Computed values

When the reaction PhNMe2 → C8H10N* + H* (by C-H scission; PhNMe2 = N,N-dimethylaniline) on clean (110) surface of tungsten (1.13 nm² cell, gas at 10 Pa) is calculated with transition-state theory on r²SCAN+rVV10 (remark: this method missed its lab check on sticking probabilities), the log10 of the net rate per site in s⁻¹, ignoring competing reactions (150 °C) is 4.3, the log10 of the net rate per site in s⁻¹, ignoring competing reactions (250 °C) is 4.3, the log10 of the net rate per site in s⁻¹, ignoring competing reactions (350 °C) is 4.3 and the log10 of the net rate per site in s⁻¹, ignoring competing reactions (450 °C) is 4.3.
When the band of the antisymmetric C-H stretch of CH3 bonded to C (2 modes per cell) at the reacting site after the step N-H* + Si(nPr)Cl3 → N-Si(nPr)Cl2* + HCl on β-Si3N4(0001) with 6.0 NH2 and 6.0 NH per nm² (1.5 nm² cell) is calculated with r²SCAN+rVV10 (remark: the product may have lower forms), the mean length of the stretching bonds is 1.094 Å and the Cartesian force constant between the bond's two atoms (along the bond) is 29.5 eV/Å².
When the reaction Ru(CO)3(dmbd·H)* + H2 → RuH(CO)3(dmbd·H)* + H* (with that H on an atom that held the fragment) on methylated amorphous SiO2 (a model of SiOCH), with 2.8 Si-CH3 and 1.4 OH per nm², carrying the product of O-H* + Ru(dmbd)(CO)3 → O-Ru(CO)3(dmbd·H)* (1.45 nm² cell, gas at 10 Pa) is calculated with transition-state theory on ωB97M-V//r²SCAN+rVV10 (remark: not checked against measurements; one patch of a glass that a learned potential made; the product can fall back, so it assumes a further step that takes 1 s; the slab may have a lower form; with estimated vibrations), the log10 of the net rate per site in s⁻¹, ignoring competing reactions (150 °C) is -15.4, the log10 of the net rate per site in s⁻¹, ignoring competing reactions (250 °C) is -14.4, the log10 of the net rate per site in s⁻¹, ignoring competing reactions (350 °C) is -13.7 and the log10 of the net rate per site in s⁻¹, ignoring competing reactions (450 °C) is -13.3.
When the reaction of adsorbed H$_2$O with adsorbed O to give 2 adsorbed OH on Rh(111) is calculated with optB88-vdW//rev-vdW-DF2 (remark: not checked against measurements), the reaction energy (each species adsorbed separately) is 0.26 eV.
We ran PBEsol on HSE06 geometries on interstitial Nb in diamond cubic Si (Fd-3m) (charge +2, spin 3/2, about Td symmetry, nucleus: Nb with 10 Si at 2.49 to 2.79 Å, part of the defect and with the most spin) (remark: transition-metal guests' couplings missed their lab check; sensitive to the k-mesh; the orbital term is left out, and may be large) and found that its axial ⁹³Nb hyperfine coupling b (A∥ = a + 2b) is 0.00 MHz.
When a surface Ni atom (bonded to 5 Si, and to Cl of the adsorbate; level with the adsorbate-free surface's top heavy atom) beside reacted MoCl5 (split into Cl4Mo (on Ni and Si) and Cl (on Si)) on clean NiSi(010) (Pnma setting, b the shortest axis) (coverage 0.89 per nm²) is calculated with RPBE ΔSCF on r²SCAN+rVV10 geometries (remark: its lab check passed, but had no case like this; the thin slab distorts; the surface is metastable, as it has a lower form; other products may be lower), the core-level Ni 2p3/2 binding-energy shift (relative to the substrate's own line) is -1.16 eV.
We ran PBE0-D3(BJ)//ωB97X-D3(BJ) on the gas-phase dissociative electron attachment e⁻ + TiOI2 → TiOI⁻ + I (remark: not checked against measurements) and found that its thermochemical threshold energy at 0 K is 1.35 eV.
When a free-standing (111) film of 5 cation layers cut from polar orthorhombic (Pca21) HfO2 (polar axis c, bare) is calculated with r²SCAN on r²SCAN+rVV10 geometries (remark: not checked against measurements; includes the effect of the field from its faces' net charge), the excess energy per surface area (mean of both faces, relative to the crystal) is 1.502 J/m² and the energy relative to the bulk monoclinic (P21/c) phase is 482.7 meV per cation.